crystal & space group & case & functional & result & measured \\
\hline
CdHgI4 & #115 & - & PBE+D3(BJ) & length of lattice vector a 4.401 angstrom; c-axis lattice parameter 12.47 angstrom; crystallographic density D_x 5.641 g/cm^3; average distance from each atom to its closest neighbor 2.826 angstrom; shortest Hg–X distance (X in the first shell) 2.836 angstrom; first-shell Hg bond distance (max.) 2.836 angstrom & - \\
RuNiSi4 & R-3m & at 4.5 GPa & DFT (PBEsol) & length of lattice vector a 3.824 angstrom; c-axis lattice parameter 19.26 angstrom; crystallographic density D_x 5.557 g/cm^3; average distance from each atom to its closest neighbor 2.330 angstrom; shortest Ru–X distance (X in the first shell) 2.387 angstrom; first-shell Ru bond distance (max.) 2.428 angstrom & - \\
Ti2GeSi3 & #5 & - & DFT (PBEsol) & length of lattice vector a 4.821 angstrom; lattice constant b 8.270 angstrom; c-axis lattice parameter 4.911 angstrom; crystallographic density D_x 4.918 g/cm^3; average distance from each atom to its closest neighbor 2.546 angstrom; β (conventional cell) 119.4 ° & - \\
Ti4MoN5 & #12 & - & DFT (PBEsol) & length of lattice vector a 9.926 angstrom; lattice constant b 2.967 angstrom; c-axis lattice parameter 7.352 angstrom; crystallographic density D_x 6.319 g/cm^3; average distance from each atom to its closest neighbor 2.076 angstrom; β (conventional cell) 119.8 ° & - \\
Ni3Al4 & #12 & +0.5% uniaxial strain along [010] & DFT (PBEsol) & length of lattice vector a 11.29 angstrom; lattice constant b 3.860 angstrom; c-axis lattice parameter 4.740 angstrom; crystallographic density D_x 4.798 g/cm^3; average distance from each atom to its closest neighbor 2.393 angstrom; shortest Al–X distance (X in the first shell) 2.375 angstrom & - \\
ZrTiN2 & #156 & - & DFT-LDA & length of lattice vector a 3.086 angstrom; c-axis lattice parameter 15.09 angstrom; crystallographic density D_x 6.687 g/cm^3; average distance from each atom to its closest neighbor 2.164 angstrom; shortest Zr–X distance (X in the first shell) 2.233 angstrom; first-shell Zr bond distance (max.) 2.238 angstrom & - \\
FeCo3 & Pmmm & +2% uniaxial strain along [010] & DFT (PBEsol) & length of lattice vector a 2.449 angstrom; lattice constant b 3.544 angstrom; c-axis lattice parameter 4.900 angstrom; crystallographic density D_x 9.085 g/cm^3; average distance from each atom to its closest neighbor 2.429 angstrom; shortest Fe–X distance (X in the first shell) 2.449 angstrom & - \\
ZrO2 (zirconium oxide) & #137 & - & DFT (PBE) & length of lattice vector a 3.623 angstrom; c-axis lattice parameter 5.280 angstrom; crystallographic density D_x 5.905 g/cm^3; average distance from each atom to its closest neighbor 2.080 angstrom; shortest Zr–X distance (X in the first shell) 2.080 angstrom; first-shell Zr bond distance (max.) 2.080 angstrom & a = 5.11 Å (tetragonal, face-centred fluorite-type cell), density = 6.1 g/cm³ (tetragonal) \\
MoPF & #187 & - & rev-vdW-DF2 & length of lattice vector a 2.844 angstrom; c-axis lattice parameter 12.74 angstrom; crystallographic density D_x 5.432 g/cm^3; average distance from each atom to its closest neighbor 2.384 angstrom & - \\
Tl2SiF6 & Fm-3m & -3% biaxial strain in the (111) plane & DFT (PBEsol) & length of lattice vector a 8.359 angstrom; crystallographic density D_x 6.285 g/cm^3; average distance from each atom to its closest neighbor 1.974 angstrom; shortest F–X distance (X in the first shell) 1.704 angstrom; first-shell F bond distance (max.) 1.704 angstrom; strain along the (111) plane normal 4.022 % & unstrained Tl2SiF6 (Fm-3m): density = 5.72 g/cm³; unstrained Tl2SiF6 (J1_1 (K2PtCl6 type), Fm-3m): a = 8.6 Å (diffraction) \\
FeCoB2 & Pmn21 & -3% uniaxial strain along [010] & DFT (PBEsol) & length of lattice vector a 3.025 angstrom; lattice constant b 5.059 angstrom; c-axis lattice parameter 3.951 angstrom; crystallographic density D_x 7.493 g/cm^3; average distance from each atom to its closest neighbor 1.952 angstrom; shortest Fe–X distance (X in the first shell) 2.083 angstrom & - \\
HgCdS2 & #186 & - & DFT (PBEsol) & length of lattice vector a 4.148 angstrom; c-axis lattice parameter 13.51 angstrom; crystallographic density D_x 6.221 g/cm^3; average distance from each atom to its closest neighbor 2.534 angstrom; shortest S–X distance (X in the first shell) 2.529 angstrom; first-shell S bond distance (max.) 2.549 angstrom & - \\
H2MnFeO4 & #26 & at 2 GPa & r2SCAN meta-GGA & length of lattice vector a 3.034 angstrom; lattice constant b 4.505 angstrom; c-axis lattice parameter 9.718 angstrom; crystallographic density D_x 4.420 g/cm^3; average distance from each atom to its closest neighbor 1.387 angstrom; shortest O–X distance (X in the first shell) 0.993 angstrom & - \\
W3SO12 & P4mm & at 4 GPa & DFT (PBEsol) & length of lattice vector a 7.124 angstrom; c-axis lattice parameter 4.019 angstrom; crystallographic density D_x 6.315 g/cm^3; average distance from each atom to its closest neighbor 1.710 angstrom; mean distance d_avg of the 5 nearest atoms from the S site 1.622 angstrom & - \\
RuCoCu4Al6 & #10 & at 4.5 GPa & DFT (PBEsol) & length of lattice vector a 4.841 angstrom; lattice constant b 4.661 angstrom; c-axis lattice parameter 6.977 angstrom; crystallographic density D_x 6.079 g/cm^3; average distance from each atom to its closest neighbor 2.456 angstrom; shortest Al–X distance (X in the first shell) 2.345 angstrom & - \\
SrIn2SbP & #186 & +1.5% uniaxial strain along [0001] & DFT (PBE) & length of lattice vector a 4.371 angstrom; c-axis lattice parameter 18.90 angstrom; crystallographic density D_x 4.993 g/cm^3; average distance from each atom to its closest neighbor 2.870 angstrom; shortest Sb–X distance (X in the first shell) 2.848 angstrom; first-shell Sb bond distance (max.) 2.848 angstrom & - \\